Computed values

[HSEsol] B2NP (P3m1), +2% biaxial strain in the (10-10) plane: calculated lowest direct band-gap energy E_dir = 1.519 eV, strain energy E_s = 12.99 meV atom⁻¹, mean biaxial stress (tension positive) = 11.87 GPa
[r2SCAN] Cs3Ag3As2 (R-3m): V/N = 33.4 Å3/atom
[r2SCAN] AlB5N6 (P3m1): V/N = 6.6 Å3/atom
[HSE06] Ti3Sn (Pm-3m), (001)-plane biaxial strain: +0.8%: frequency of the lowest Γ-point optical mode (negative values denote imaginary frequencies) = 115.7 cm-1
[HSE06] NiZnSi (Imma): mean density of states in a window of roughly ±0.2 eV centred on E_F = 0.366 states/eV per atom
[r2SCAN] CoSc3N (Pm-3m): V/N = 16.6 Å3/atom
[HSE06] CsZn4BiAs2 (P4/mmm), -1% uniaxial strain parallel to [001] (remark: without LO-TO splitting): highest phonon wavenumber at q = 0 (without LO–TO splitting) = 216 cm-1
[MN12-SX] SiO2 (I-4): calculated band-gap energy = 7.18 eV; vs expt.: SiO2 (quartz, P3121): band gap 9.0 eV (approximate)
[HSE06+D3(BJ)] ordered Hf0.5Zr0.5STe (Cm), (100)-plane biaxial strain: +1%: calculated band-gap energy = 0.23 eV
[HISS+SOC] ZrTiAu (I4mm): mean density of states in a window of roughly ±0.2 eV centred on E_F = 0.261 states/eV per atom, avg. Fermi velocity v_F = 5.584 10⁵ m/s
[r2SCAN] MgSeF (C2/m) (remark: without LO-TO splitting): highest phonon wavenumber at q = 0 (without LO–TO splitting) = 436 cm-1
[PBEsol] MgSnF6 (C2/m): total (electronic + ionic) dielectric constant = 4.9